Calculated properties

Q: What does r2SCAN meta-GGA give for LiNiAl2 (space group Fm-3m)?
A: The ΔEf is -0.48 eV atom⁻¹.

Q: What does r2SCAN+rVV10 give for Zn2InGaAl2Sn2N8 (space group Pc)?
A: The ΔEf is -0.59 eV atom⁻¹.

Task: estimate the r2SCAN meta-GGA result for Cs3Ta2As4O12Cl (space group P21/c).
Answer: ΔEf -2.06 eV atom⁻¹

Q: What does r2SCAN+U give for Ti11IrO24 (space group P2)?
A: The ΔEf is -3.08 eV atom⁻¹.

Q: What does r2SCAN+D4 give for SbPSeS2 (space group P21/c)?
A: The ΔEf is -0.22 eV atom⁻¹.

Q: What does HSE06+D3 give for BaCd2ZnTe4 (space group I-4)?
A: The ΔEf is -0.75 eV atom⁻¹.

Q: What does r2SCAN meta-GGA give for K2Ba5Nb8O26 (space group C2/m)?
A: The ΔEf is -3.02 eV atom⁻¹.

Q: What does r2SCAN+D4 give for Hf2ZrSe6 (space group P-3m1)?
A: The ΔEf is -1.56 eV atom⁻¹.

Task: estimate the r2SCAN+rVV10 result for HgPdF6 (space group R-3).
Answer: ΔEf -1.56 eV atom⁻¹

Task: estimate the r2SCAN meta-GGA result for BaSrTeO5 (space group Pnma).
Answer: ΔEf -2.31 eV atom⁻¹

Task: estimate the SCAN result for Sn2Nb2O7 (space group Cc).
Answer: ΔEf -2.30 eV atom⁻¹

Task: estimate the r2SCAN meta-GGA result for ZnSc4Hf(AsO4)6 (space group Imm2).
Answer: ΔEf -2.31 eV atom⁻¹